First-principles data

SiSbTe3 (No. 8), Cm ordered phase, 33% dissimilar pairs; vdW-DF-cx; electronic DOS in a window of about ±0.4 eV centered on the Fermi energy: 0.413 states/eV per atom
B2Al4N3As3 (P3m1); r²SCAN; calculated density: 3.934 g/cm3; mean nearest-neighbour (NN) spacing: 1.931 Å; lattice parameter a: 2.958 Å; unit cell dimension c: 22.08 Å; first-shell ⟨d⟩ at the B site: 1.705 Å
hexagonal tungsten disilicide, under uniaxial strain of -1% in the [0001] direction; GGA-PBEsol; calculated band-gap energy: 0.00 eV; vs measured: WSi2 (hexagonal, P6222): band gap 0.4 eV (film, resistivity vs temperature)
indium gallium nitride (In4GaN5) (No. 87); MACE-MPA-0 (machine-learned potential); average volume per atom: 12.3 Å³/atom